Calculated properties

Within GGA-PBEsol, Zn3Si2GeP6 (space group C2) is found to have a volume per atom of 19.0 Å3/atom.

Within GGA-PBEsol, orthorhombic KLi₂Sb (space group Pmmn) is found to have a volume per atom of 26.8 Å3/atom.

hexagonal In₃Pd₂PtTi₃ (space group P6̄2m) was studied in DFT-LDA (remark: doubtful), where its volume per atom equals 16.6 Å3/atom.

Within GGA-PBEsol, orthorhombic CrN₄Ti₃ (space group Cmmm) is found to have a volume per atom of 9.0 Å3/atom.